Am3LiO6Ta [R-3c, #167] was studied in r²SCAN, where its electron mass m* in the basal (ab) plane equals 2.1 m0 and its effective electron mass in the c direction equals 0.87 m0.
Within r²SCAN, IrRh2V3 [Cmmm, #65] is found to have a bare plasma frequency ωpl of 3.99 eV, a root-mean-square Fermi velocity of 3.13 ×10⁵ m/s, a ρλ of 11.0 ×10⁻¹⁶ Ω m², a minimum plasma frequency of 3.79 eV, a ħω_p (max) of 4.24 eV and a product of bulk resistivity and mean free path (ρ0λ) along the optimal axis of 10.1 ×10⁻¹⁶ Ω m².
Within r2SCAN+rVV10, Br7Rh3S [P3m1, #156] is found to have an atomic volume of 24 Å³ per atom.
Within r2SCAN+U, ClKO2V [P21/m, #11] is found to have a b-axis hole effective mass of 1.8 m0.
Ba4BiSbO8 [Cmmm] was studied in HSE, where its calculated minimum direct band gap equals 3.23 eV, its calculated Eg^SOC equals 2.47 eV and its calculated smallest direct gap including spin–orbit coupling (SOC) equals 3.02 eV.
AgMnO3 [P4/mbm, #127] was studied in r2SCAN+U, where its atomic volume equals 10 Å³ per atom.
Sr3Au2Ge2 [C2/m] was studied in r²SCAN, where its g(EF) equals 0.43 per eV per atom.
sodium chromate (Na2CrO4) [Cmcm, #63] was studied in r²SCAN, where its Cr 3d orbital occupancy per atom equals 3.9, its occupied Cr 3d band center relative to the valence band maximum equals -3.49 eV, its O 2p orbital occupancy per atom equals 4.8 and its occupied O 2p band center relative to the valence band maximum equals -1.84 eV.